First-principles data

r2SCAN predicts that a Zn atom (bonded to 4 O; 2.69 Å from the defect) at interstitial H (charge +1; as a hydroxyl; nearest metals Zn at 2.3 Å, Zn at 2.4 Å, Zn at 2.5 Å, In at 2.6 Å and Zn at 2.7 Å) in amorphous ternary oxide containing indium and zinc in a mole ratio of 1 to 2 (remark: not checked against measurements; a learned potential made the glass; includes a lasting rearrangement of the glass; without the cell's charged background, about 0.2 eV higher per unit of positive charge; with the core hole its sign may differ) has a Zn 1s binding energy shift without final-state effects, relative to the Zn average in the defect-free film of 0.02 eV and an initial-state Zn 1s core-level shift (CLS) from the same atom's binding energy in the pristine structure of -0.05 eV.
r2SCAN predicts that a Zn atom (bonded to 4 O; 3.09 Å from the defect) at interstitial H (charge +1; as a hydroxyl; nearest metals Ga at 2.4 Å, Zn at 2.4 Å, Zn at 2.5 Å, Ga at 2.6 Å and Zn at 2.7 Å) in amorphous ternary oxide containing gallium and zinc in a mole ratio of 1 to 5 (remark: not checked against measurements; a learned potential made the glass; without the cell's charged background, about 0.2 eV higher per unit of positive charge; with the core hole its sign may differ) has a Zn 1s binding energy shift without final-state effects, relative to the Zn average in the defect-free film of -0.08 eV and an initial-state Zn 1s core-level shift (CLS) from the same atom's binding energy in the pristine structure of 0.04 eV.